Formula, Symmetry, Functional, Result
monoclinic PaK2Br6, P21/c, r2SCAN+rVV10, number of 3p electrons per potassium atom in filled states 6.0; band center ε_3p − E_VBM of occupied K states -14.10 eV; number of 6d electrons per protactinium atom in filled states 2.3; number of 5f electrons per protactinium atom in filled states 1.8; band center ε_5f − E_VBM of occupied Pa states -1.33 eV; number of 4p electrons per bromine atom in filled states 5.4
PdAu2, I4/mmm, DFT (r2SCAN), number of 4d electrons per palladium atom in filled states 9.4; centre of gravity of the occupied Pd 4d states with respect to the Fermi energy -2.09 eV; number of 5d electrons per gold atom in filled states 9.7; centre of gravity of the occupied Au 5d states with respect to the Fermi energy -4.06 eV
monoclinic PuSr2KO6, P21/c, r2SCAN+U, number of 3p electrons per potassium atom in filled states 6.0; band center ε_3p − E_VBM of occupied K states -11.58 eV; number of 6d electrons per plutonium atom in filled states 1.7; band center ε_6d − E_VBM of occupied Pu states -2.97 eV; number of 5f electrons per plutonium atom in filled states 4.7; band center ε_5f − E_VBM of occupied Pu states -1.70 eV
orthorhombic Ni2MoSi3, Pmc21, DFT (r2SCAN), number of 4d electrons per molybdenum atom in filled states 5.7; centre of gravity of the occupied Mo 4d states with respect to the Fermi energy -2.82 eV; number of 3d electrons per nickel atom in filled states 8.9; centre of gravity of the occupied Ni 3d states with respect to the Fermi energy -2.71 eV; number of 3p electrons per silicon atom in filled states 2.8; centre of gravity of the occupied Si 3p states with respect to the Fermi energy -4.17 eV
monoclinic osmium pentafluoride, P21/c, r2SCAN+rVV10, number of 5d electrons per osmium atom in filled states 5.0; band center ε_5d − E_VBM of occupied Os states -4.44 eV; number of 2p electrons per fluorine atom in filled states 5.4; band center ε_2p − E_VBM of occupied F states -4.32 eV
tetragonal AlMnZr2, P4/mmm, DFT (r2SCAN), number of 4d electrons per zirconium atom in filled states 3.3; centre of gravity of the occupied Zr 4d states with respect to the Fermi energy -1.67 eV; number of 3d electrons per manganese atom in filled states 5.5; centre of gravity of the occupied Mn 3d states with respect to the Fermi energy -2.70 eV; number of 3p electrons per aluminum atom in filled states 2.3; centre of gravity of the occupied Al 3p states with respect to the Fermi energy -2.57 eV
monoclinic GeSi2As3, C2/m, r2SCAN+rVV10, number of 4s electrons per germanium atom in filled states 1.3; band center ε_4s − E_VBM of occupied Ge states -9.29 eV; number of 4p electrons per germanium atom in filled states 2.5; number of 3p electrons per silicon atom in filled states 2.5; number of 4s electrons per arsenic atom in filled states 1.7; band center ε_4s − E_VBM of occupied As states -10.67 eV
trigonal AlGaCu4Zr2, P-3m1, DFT (r2SCAN), number of 4d electrons per zirconium atom in filled states 3.2; centre of gravity of the occupied Zr 4d states with respect to the Fermi energy -2.38 eV; number of 3d electrons per copper atom in filled states 9.6; centre of gravity of the occupied Cu 3d states with respect to the Fermi energy -3.68 eV; number of 4s electrons per gallium atom in filled states 1.2; centre of gravity of the occupied Ga 4s states with respect to the Fermi energy -7.10 eV
triclinic C17H14N2O4, P-1, r2SCAN+rVV10, number of 2p electrons per nitrogen atom in filled states 2.8; band center ε_2p − E_VBM of occupied N states -5.30 eV
monoclinic OsMo2Ti8, C2/m, DFT (r2SCAN), number of 3d electrons per titanium atom in filled states 2.9; centre of gravity of the occupied Ti 3d states with respect to the Fermi energy -1.46 eV; number of 4d electrons per molybdenum atom in filled states 5.5; centre of gravity of the occupied Mo 4d states with respect to the Fermi energy -1.86 eV; number of 5d electrons per osmium atom in filled states 7.1; centre of gravity of the occupied Os 5d states with respect to the Fermi energy -2.77 eV
tetragonal Sn4InMg3, P4/mmm, DFT (r2SCAN), number of 5s electrons per indium atom in filled states 1.5; centre of gravity of the occupied In 5s states with respect to the Fermi energy -4.53 eV; number of 5p electrons per indium atom in filled states 1.9; centre of gravity of the occupied In 5p states with respect to the Fermi energy -4.26 eV; number of 5s electrons per tin atom in filled states 1.7; centre of gravity of the occupied Sn 5s states with respect to the Fermi energy -6.98 eV
monoclinic Hg2AsCl2, C2/m, r2SCAN+rVV10, number of 5d electrons per mercury atom in filled states 9.9; band center ε_5d − E_VBM of occupied Hg states -5.81 eV; number of 4s electrons per arsenic atom in filled states 1.7; band center ε_4s − E_VBM of occupied As states -10.70 eV; number of 4p electrons per arsenic atom in filled states 3.8; band center ε_4p − E_VBM of occupied As states -2.71 eV